When HgAsP (Cm, no. 8) is calculated with HSE06+D3(BJ), the calculated band gap is 0.84 eV.